Formula  System  Theory  Remark  Result
dehydrated amorphous SiO2 surface exposing strained silicon atoms and bearing 1.4 free OH groups per square nanometer  surface Si atom (bonded to 4 O, and to O of the adsorbate; 1.5 Å below the adsorbate-free surface's top heavy atom) beside intact adsorbed O3, θ = 0.69 nm⁻²  r2SCAN ΔSCF on r2SCAN+rVV10 geometries  its lab check passed, but had no case like this; one small patch, and a learned potential made the glass; the surface is metastable, as it has a lower form  initial-state part of the Si 2p3/2 shift (relative to the substrate's own line) 0.91 eV
bare hexagonal La2O3(0001)  Si atom (in SiH3; bonded to 3 H, and to 2 La of the surface) of reacted Si2H6 (split into SiH3 (on O) and SiH3 (on La)), coverage 0.83 per nm²  r2SCAN ΔSCF on r2SCAN+rVV10 geometries  not checked against measurements; other products may be lower  initial-state part of the Si 2p3/2 shift (relative to Si bonded to 3 H and Si in gaseous Si2H6) -1.23 eV